| formula | symmetry | case | functional | result |
|---|---|---|---|---|
| In2CdGeAs4 (110) surface | I-42m, tetragonal | outermost layer As, subsurface 2 In and, on the other side, outermost layer CdGeAs2, subsurface As | r²SCAN+rVV10 | γ_avg 0.70 J/m^2; average tensile surface stress (τ11 + τ22)/2 0.6 N/m |
| Ni4GeSi3 (100) surface | P2_1/m, monoclinic | outermost layer a half layer of GeSi, subsurface 2 Si and, on the other side, outermost layer a half layer of GeSi, subsurface 4 Ni | DFT (r2SCAN) | γ_avg 2.17 J/m^2; average tensile surface stress (τ11 + τ22)/2 2.7 N/m |
| Na2Ti2Sb2O | I4/mmm | (103) surface, ending in TiO over Sb and, on the other side, ending in Sb over Na | DFT (r2SCAN) | γ_avg 0.76 J/m^2; average tensile surface stress (τ11 + τ22)/2 0.1 N/m |
| La2RhCuZn4 | Amm2 | (001) surface, ending in La over 2 Zn and Rh and, on the other side, ending in La over 2 Zn and Cu | DFT (r2SCAN) | γ_avg 1.06 J/m^2; average tensile surface stress (τ11 + τ22)/2 1.4 N/m |
| Ga2CoF9 (001) surface | C2/m, monoclinic | outermost layer a half layer of F, subsurface Ga | r²SCAN+U | γ_avg 0.76 J/m^2; ESS − EV (filled surface states) 0.32 eV; E_CBM − ESS (lowest unoccupied surface state) 0.31 eV; average tensile surface stress (τ11 + τ22)/2 -0.4 N/m |
| Co4Ir5 | Immm | (001) surface, ending in 3 Ir over Co2Ir and, on the other side, ending in Co2Ir over Co2Ir | DFT (r2SCAN) | γ_avg 2.69 J/m^2; average tensile surface stress (τ11 + τ22)/2 2.7 N/m |
| CsMnI3 | P63/mmc | (10-11) surface, ending in half a plane of I over Mn and, on the other side, ending in half a plane of I over CsI | r²SCAN+U+rVV10 | γ_avg 0.22 J/m^2; average tensile surface stress (τ11 + τ22)/2 0.1 N/m |
| Co11Y3B4 (10-11) surface | P6/mmm, hexagonal | outermost layer YCo2B2, subsurface Co and, on the other side, outermost layer Co, subsurface YCo3B | DFT (r2SCAN) | γ_avg 2.41 J/m^2; average tensile surface stress (τ11 + τ22)/2 1.5 N/m |